Computed values

DFT-LDA gives Rb2BaZnF6 (P4/mmm) a Voigt–Reuss–Hill shear modulus of 14.62 GPa, a Hill-averaged Young's modulus of 40.28 GPa, a stiffness matrix element C11 of 122.8 GPa, a stiffness matrix element C12 of 20.43 GPa and a stiffness matrix element C13 of 20.19 GPa.